When the reaction C-C + HBr → C-Br + H-C of one molecule with one C-C bond in hydrogenated a-C containing 36 atom % H (C96H54 supercell) (at one 1.58 Å bond picked for a low transition state, with the attacked C bonded to 1 H and 2 C, and the leaving C to 4 C at angles of 91°, 113° and 133° to the bond, in the product) is calculated with r2SCAN+rVV10 (remark: the glass is a bond-switching model; the search may have missed a lower form), the d(C_attacked–C_leaving) is 2.64 angstrom, the C–Br_mol distance at the attacked C is 1.93 angstrom, the Br(molecule)–H(transferred) distance is 2.74 angstrom and the distance d(C–H) between the leaving and transferred atoms is 1.09 angstrom.